At the HSE06 on r2SCAN geometries level, an In atom (neighbours O at 2.04, 2.12, 2.12, 2.14 and 2.29 Å; nearest metal Zn at 2.97 Å; 4.86 Å from the defect) at an O vacancy (charge +1; the missing O was bonded to 3 In and 1 Ga; nearest metals In at 2.1 Å, In at 2.3 Å, Ga at 2.3 Å, In at 2.5 Å and Ga at 3.4 Å) in amorphous InGaZnO4 (remark: a learned potential made the glass; it may ionize in a larger cell; this form is never the stable one in HSE06) shows a net s spin on the atom (in its PAW sphere) of 0.008 electrons, a net p spin on the atom (in its PAW sphere) of 0.001 electrons and a net d spin on the atom (in its PAW sphere) of 0.000 electrons.